formula & space group & case & method & remark & result & expt. \\
\hline
Ca$_{7}$Pt$_{4}$Sn$_{13}$ & P4/m, no. 83 & - & r²SCAN & - & field gradient Vzz (Pt) -7.66 ×10²¹ V/m²; field gradient's asymmetry (Pt) 0.30 & - \\
NaIrIn$_{3}$ & Cmmm, no. 65 & recoil-free γ-ray resonance absorption by iridium-193 & r²SCAN & - & quadrupole splitting (Ir) -1.38 mm/s; field gradient Vzz (Ir) -8.03 ×10²¹ V/m²; field gradient's asymmetry (Ir) 0.86 & - \\
Ca5Pd2Sn & I4/mcm & 119Sn Mössbauer spectrum & r²SCAN & - & isomer shift against CaSnO3 or SnO2 (Sn) 1.91 mm/s; quadrupole splitting (Sn) -0.16 mm/s; field gradient Vzz (Sn) 1.91 ×10²¹ V/m²; field gradient's asymmetry (Sn) 0.00 & - \\
Cu3N & Pm-3m & on the r2SCAN structure & G0W0 and the Wannier-Mott model, for the lowest exciton, which may be dark or indirect & estimated for the indirect exciton, with the direct one at 1.39 eV, and with the binding by the Wannier–Mott model & theoretical optical gap 0.74 eV & band gap = 1.75 eV \\
HfTe$_{2}$ contact to ML Bi$_{2}$Te$_{3}$ & - & - & r2SCAN+rVV10 with HSE06 band edges & this method failed a lab check: a barrier's change between two contacts, against spectra & electron barrier -0.382 eV; hole barrier 0.82 eV & - \\
Cu$_{2}$SnTe$_{3}$ & Imm2, no. 44 & neutral v$_\text{Sn}$ center, Sn-rich & r2SCAN+rVV10 & ends as Cu on Sn's site, 4.4 Å from a vacancy of Cu & formation energy 0.93 eV & - \\
TaFe$_{2}$Ir & P4/mmm, no. 123 & - & r²SCAN & - & field gradient Vzz (Ta) 2.26 ×10²¹ V/m²; quadrupole coupling size (Ta) 173 MHz; highest NQR line (Ta) 37.1 MHz; field gradient's asymmetry (Fe) 0.09 & - \\
Bi$_{3}$In$_{5}$S$_{12}$ & C2/m, no. 12 & - & r²SCAN & - & hole polaron mass 2.4 m_e & - \\
Zr$_{3}$O$_{3}$N$_{2}$ & Cm, no. 8 & vanadium-for-Zr substitution, site 2a at 0.67 0 0.19 & r2SCAN with HSE06 band edges & further charges may be stable & zero phonon line (hole capture at charge 0) 1.99 eV; relaxation energy (hole capture at charge 0) 0.80 eV; mean phonon energy (hole capture at charge 0) 66 meV; lower bound on the Huang Rhys factor (hole capture at charge 0) 12.1; classical barrier to nonradiative capture (hole capture at charge 0) 0.45 eV; emission peak if radiative (hole capture at charge 0) 1.20 eV & - \\
Ca2MgMnSe4 & P2/m & - & r2SCAN+SOC & - & magnetic anisotropy constant 0.022 MJ/m³; magnetic anisotropy energy 0.025 meV per magnetic atom & - \\
Ba$_{4}$AgGe & C2/c, no. 15 & - & r²SCAN & - & spin polarisation of current 9 % & - \\
orthorhombic Mn4 Si2 Y1 & No. 65 & - & r2SCAN+SOC & - & magnetic anisotropy constant 0.24 MJ/m³; magnetic anisotropy energy 0.040 meV per magnetic atom & - \\